First-principles data

Compound, Space group, Functional, Mean distance from S to its 4 nearest neighbours [Å]
Cd6Se4TeS, C222, r2SCAN, 2.568
ordered Li2CdSiSe0.5S2.5Te, P1, PBEsol, 2.386
ordered Mg0.25Zn0.75Se0.125S0.375Te0.5, Fmm2, HSE06, 2.423
BeMg2SeS2, Cm, HSE06, 2.347